First-principles data

Within HSE, a vacancy of O in rhombohedral LaAlO3 (space group R-3c) (in its lowest form at each charge) (remark: rough, as the host's stress is far from linear; it may have changed its form; not checked against measurements) is found to have a change in formation energy at -2% biaxial strain in the (001) plane (charge +2, Fermi level at the valence band top) of 48 meV.
an adlayer of TaCp on Si-terminated TaSi2(10-12) (2.04 nm² of surface per periodic cell) was studied in rev-vdW-DF2 (remark: the surface itself rearranges), where its work function (2.0 per nm²) equals 3.87 eV, its mean Bader charge per adsorbate (2.0 per nm²) equals 0.60 e, its work function (2.5 per nm²) equals 3.82 eV, its mean Bader charge per adsorbate (2.5 per nm²) equals 0.58 e, its work function (2.9 per nm²) equals 3.81 eV and its mean Bader charge per adsorbate (2.9 per nm²) equals 0.56 e.
MgO in the rock-salt structure with Ba occupying 4 of the 16 Mg sites in the cell (one SQS supercell, lattice and ions fully relaxed) was studied in DFT-LDA (remark: not checked against measurements; the rock-salt cell is probably only metastable; the rock-salt cell is partly reconstructed), where its energy relative to 0.75 rock-salt MgO + 0.25 rock-salt BaO equals 517.6 meV per formula unit.
an additional H atom in a-TaN (in one cell, at the highest saddle of the easiest endless path, with nearby atoms N 1.31, Ta 1.90, Ta 2.38 Å away, without zero-point energy) was studied in RPBE on rescaled r2SCAN geometries (remark: not checked against measurements; for H in metallic glasses such barriers are mostly above the measured ones; a learned potential made the glass), where its activation energy of permeation (per atom, from H2 gas) equals 1.40 eV and its activation energy of diffusion equals 1.72 eV.
Within RPBE ΔSCF on r2SCAN+rVV10 geometries, an O atom (in ClMoO2; bonded to Mo, and to Ru of the surface) of the adsorbed product of the step MoO2Cl2 → MoO2Cl* + Cl* on (2×2)-O/Ru(0001) (0.25 ML, hcp hollow) (adsorbed at an areal density of 0.99/nm²) (remark: its lab check passed, but had no case like this; the product may have lower forms) is found to have a core-level O 1s binding energy (from the Fermi level, calibrated to one measured line) of 530.15 eV.
Within HSEsol, a native O interstitial next to Si substituting for Ga in IGZO (space group P2/m) (ordered-cation model, ground-state structure for each q) (remark: not checked against measurements) is found to have a transition level above valence band (+1/-1) of 2.11 eV, a pressure coefficient of the transition level's height above the valence band (+1/-1) of -10 meV/GPa and a pressure coefficient of the transition level's depth below the conduction band (+1/-1) of 33 meV/GPa.
hexafluoroacetylacetone (enol) adsorbed on hydroxylated monoclinic ZrO2(-111), with 4.5 bridging OH per nm² (adsorbed as the whole molecule, 0.75 per square nanometre) was studied in r2SCAN+rVV10 (remark: at best metastable, as a reacted form is lower in r2SCAN+rVV10; a bond of the surface opens), where its deformation energy of the surface equals 1.60 eV, its deformation energy of the adsorbate equals 1.75 eV, its interaction energy of the deformed adsorbate and surface equals -4.99 eV and its nonlocal dispersion term of the adsorption energy equals -0.57 eV.
Within HSE06-D3(BJ)//r2SCAN+rVV10, the reaction O-H* + Hf(OiPr)4 → O-Hf(OiPr)3* + iPrOH (first ligand exchange) on hydroxylated monoclinic HfO2(-111) with 2.3×10¹⁴ cm⁻² terminal and 2.3×10¹⁴ cm⁻² bridging OH groups (cell cross-section 1.31 nm² parallel to the surface) (remark: not checked against measurements) is found to have an adsorption energy before reaction (negative if bound) of -4.19 eV, a reaction energy (from the separated reactants to the separated products) of -3.35 eV, a reaction energy (from the separated reactants to the adsorbed products, before desorption) of -3.61 eV and a desorption energy of the gaseous product of 0.26 eV.
Within LDA on r2SCAN+rVV10 geometries, a slab model of the tetragonal Hf0.5Zr0.5O2 (100) surface (P42/nmc, free-standing, 10 cation layers) (pristine surface, alternating planes of hafnium and zirconium, indexed using lattice parameters 3.6, 3.6 and 5.2 Å) (remark: not checked against measurements) is found to have an energy of the crystal that it was cut from relative to the bulk monoclinic (P21/c) phase of 84.5 meV per cation.
Within r2SCAN ΔSCF on r2SCAN+rVV10 geometries, a Cl atom (in ClSi; bonded to Si) of reacted Si2Cl6 (split into ClSi (on W), Cl2Si (on W) and 3 × Cl (on W)) on clean W(110) (adsorbed at an areal density of 0.88/nm²) (remark: not checked against measurements; other products may be lower) is found to have a core-level Cl 2p3/2 binding-energy shift (relative to Cl bonded to Si in gaseous Si2Cl6, after adding the adsorbate-free surface's work function) of -2.53 eV, an initial-state part of the Cl 2p3/2 shift (relative to Cl bonded to Si in gaseous Si2Cl6, after adding the adsorbate-free surface's work function) of -0.29 eV and a final-state (screening) part of the Cl 2p3/2 shift (relative to Cl bonded to Si in gaseous Si2Cl6, after adding the adsorbate-free surface's work function) of -2.24 eV.
Within HSE, Mn substituting for Ga in monoclinic gallium oxide (charge +1, spin 3/2, on the Ga site with 6 O at a mean 2.00 Å, about Cs symmetry, nucleus: O with 3 Ga at 1.89 to 2.13 Å and 1 Mn at 1.92 Å, 1.92 Å from the atom with the most spin) is found to have a principal ¹⁷O hyperfine value (smallest in size) of -1.62 MHz, a principal ¹⁷O hyperfine value (middle in size) of -2.08 MHz, a principal ¹⁷O hyperfine value (largest in size) of 7.25 MHz and a core-polarization part of the isotropic ¹⁷O hyperfine coupling of -1.91 MHz.
Within harmonic transition-state theory on rev-vdW-DF2, the reaction Ir(EtCp)(cod)* → Ir(EtCp)* + cod* on Ir(111) precovered with 5.0 O per nm² (1.61 nm² cell, cod: 1,5-cyclooctadiene) (remark: this method missed its lab check on clean surfaces' barriers; the barrier may be too high, as the path starts above the reactants' lowest state; DFT didn't follow the whole path; may be too fast, as any rise to the separated fragments isn't counted) is found to have a log10 of the forward rate constant in s⁻¹ (200 °C) of -4.8, a log10 of the forward rate constant in s⁻¹ (300 °C) of -1.7 and a log10 of the forward rate constant in s⁻¹ (400 °C) of 0.5.
the N_O defect in a-In-Ga-O (In/Ga = 1/1) was studied in DD-PBE0 (remark: a learned potential made the glass; not checked against measurements, and a related check on crystals missed), where its standard deviation over sites of the transition level (+1/-1) equals 0.36 eV and its standard deviation over sites of the transition level above valence band (+1/-1) equals 0.38 eV.
Within PBEsol ΔSCF on r2SCAN+rVV10 geometries, a Hf atom (bonded to 3 N and 5 C, and to O of the surface) of intact adsorbed HfCp(NMe2)3 on dried amorphous SiO2 substrate with exposed, strained silicon sites and 1.4 × 10¹⁴ free OH groups per cm² (adsorbed at an areal density of 0.69/nm²) (remark: not checked against measurements; one small patch, and a learned potential made the glass; the surface is metastable, as it has a lower form; partly dissociated, with a bond stretched by over 18%; less sure for a transition metal in a compound) is found to have a core-level Hf 4f7/2 binding-energy shift (relative to Hf bonded to 3 N and 5 C in gaseous HfCp(NMe2)3) of 1.90 eV.
the reactant complex of the gas-phase abstraction Pt(MeCp)(CH3)3 + Cl → Pt(cyclo[C(CH2)CHCHCHCH])(CH3)3 + HCl (spin-1/2 state) was studied in r2SCAN-D4//ωB97X-D3(BJ) (remark: not checked against measurements), where its enthalpy at 298 K relative to the separated reactants equals -148.0 kJ/mol.
SiHF3(ads) → SiHF2(ads) + F(ads) on the Rh(211) surface was studied in optB88-vdW//rev-vdW-DF2 (remark: not checked against measurements), where its reaction energy (each species adsorbed separately) equals 0.14 eV.